Simulation summary

DFT-r2SCAN predicts that the 197Au Mössbauer spectrum of Au2 Cu5 Zn4 (space group C2/m, #12) has an Au quadrupole splitting of 0.68 mm/s, a V_zz(Au) of 5.74 ×10²¹ V/m² and an Au-site field-gradient asymmetry parameter of 0.88. r2SCAN+rVV10 with HSE06 band edges predicts that orthorhombic TlI(010) on SiC(111)B (F-43m) (remark: this method missed its lab check) has a conduction band offset ΔE_c (positive if lower in SiC) of -0.24 eV. r2SCAN+rVV10 predicts that Cl1 N1 Np1 (space group R-3m, #166) has a n(Cl 3p) per atom summed over filled states of 5.3 and a normalized first moment of the occupied Cl 3p projected density of states about the VBM of -4.13 eV. DFT-r2SCAN gives Fe1 Ga1 Nb1 Ni1 (space group I-4m2, #119) (remark: With all its spins parallel, the crystal lies 26 meV per spin above this order in r2SCAN, which is far more than in the model. So its spins don't follow the model, and none of these values can be relied on) a ⟨μ_spin(Fe)⟩ including induced moments of 3.38 μ_B. DFT-r2SCAN gives Ba2 Ge1 Ir3 O12 (space group R-3m, #166) a DOS(E_F) (with SOC) of 0.08 per eV per atom. DFT-r2SCAN predicts that IrBe2 (space group Cmcm) has a V_zz(Ir) of 14.4 ×10²¹ V/m², an Ir-site field-gradient asymmetry parameter of 0.93, an Ir quadrupolar coupling constant C_Q (absolute value) of 284 MHz and a highest Ir NQR frequency of 161 MHz. DFT-r2SCAN gives Ga3 Ir2 Rh1 Zn3 (space group P-62m, #189) a V_zz(Ir) of -8.51 ×10²¹ V/m², an Ir-site field-gradient asymmetry parameter of 0.00, an Ir quadrupolar coupling constant C_Q (absolute value) of 168 MHz and a highest Ir NQR frequency of 83.9 MHz. DFT-r2SCAN gives Li3 Ni2 O6 Ru1 (space group C2/m, #12) a Neel temperature of 52 K, a molecular-field ordering temperature of 153 K, a paramagnetic Curie–Weiss temperature of -269 K, a spin wave (SW) bandwidth W_SW of 55 meV, a maximum spin-wave velocity of 3.0 km/s and a slowest magnon speed of 1.9 km/s. DFT-r2SCAN gives Ir1 O6 Sr2 Ti1 (space group C2/m, #12) a magnitude of the spin contribution to the iridium magnetic moment in the presence of SOC of 0.04 μ_B and a net spin magnetisation including spin-orbit coupling of 0.08 μB per formula unit. r2SCAN with spin–orbit coupling gives Ba3 Ca2 N6 Si2 (space group C2/c, #15) a 900 K intrinsic carrier concentration of 6.8e+14 cm⁻³. r2SCAN+rVV10 gives the 193Ir Mössbauer spectrum of Ba1 Ca1 Ga1 Ir1 (space group R3m, #160) an Ir quadrupole splitting of 2.90 mm/s, a V_zz(Ir) of 18.8 ×10²¹ V/m² and an Ir-site field-gradient asymmetry parameter of 0.00. r2SCAN with spin–orbit coupling gives Zr2FePd9 (space group P4/mmm) a μ_orb of Fe (spins ∥ a) of 0.061 μ_B and a Fe orbital moment for magnetization along the c axis of 0.058 μ_B. r2SCAN with HSE06 band edges gives H_i in F1 K3 O4 Se1 (space group I4/mcm, #140) (in the growth regime where the defect forms most readily) a defect formation energy at mid-gap of 1.04 eV. r2SCAN with spin–orbit coupling gives Al3 Cr1 Ge2 Hf3 (space group P-62m, #189) a magnetocrystalline anisotropy constant of 0.057 MJ/m³ and a magnetocrystalline energy of 0.054 meV per magnetic atom. r2SCAN with spin–orbit coupling predicts that electrons in Ca2 O16 Ti7 (space group R-3, #148) (remark: The electrons are so heavy that they may hop rather than move in bands, which the calculation assumes) has a maximum power factor divided by relaxation time at room temperature of 19 ×10¹⁰ W/(m K² s), a maximum power factor divided by relaxation time at 600 K of 24 ×10¹⁰ W/(m K² s) and a maximum power factor divided by relaxation time at 900 K of 25 ×10¹⁰ W/(m K² s). r2SCAN with spin–orbit coupling gives Ge1 Ru4 Zn2 Zr1 (space group P4/mmm, #123) a Zr orbital moment for magnetization along the c axis of -0.004 μ_B, a Ru orbital moment for magnetization along the c axis of 0.034 μ_B and a μ_orb of Ru (spins ∥ a) of 0.034 μ_B.